amorphous InGaZnO4 generated with a cooling rate of 3 K/ps, Zn atom (neighbours O at 1.92, 1.99, 1.99 and 2.11 Å; H at 1.88 Å; nearest metal Zn at 2.78 Å; 1.88 Å from the defect) at interstitial H (charge 0; as H on metal; nearest metals Zn at 1.8 Å, Zn at 1.9 Å, In at 2.5 Å, Ga at 2.8 Å and Zn at 3.4 Å)
functional: r²SCAN
remark: a learned potential made the glass; the structure isn't a minimum in HSE06; the isotropic part lacks core polarization; this form is never the stable one in HSE06
isotropic ⁶⁷Zn hyperfine coupling: -39.5 MHz
principal ⁶⁷Zn hyperfine value (smallest in size): -27.8 MHz
principal ⁶⁷Zn hyperfine value (middle in size): -39.3 MHz
principal ⁶⁷Zn hyperfine value (largest in size): -51.4 MHz

amorphous Ga-Zn mixed oxide with a molar Ga-to-Zn ratio of 1:5, Zn atom (neighbours O at 1.92, 1.98 and 1.99 Å; nearest metal Zn at 2.70 Å; 1.83 Å from the defect) at an O vacancy (charge +1; the missing O was bonded to 1 Ga and 2 Zn; nearest metals Ga at 1.8 Å, Zn at 1.8 Å, Zn at 1.8 Å, Zn at 3.1 Å and Zn at 3.4 Å)
functional: HSE06 on r2SCAN geometries
remark: not checked against measurements; a learned potential made the glass; the isotropic part lacks core polarization; this form is never the stable one in HSE06
isotropic ⁶⁷Zn hyperfine coupling: 50.8 MHz
principal ⁶⁷Zn hyperfine value (smallest in size): 45.4 MHz
principal ⁶⁷Zn hyperfine value (middle in size): 51.0 MHz
principal ⁶⁷Zn hyperfine value (largest in size): 55.9 MHz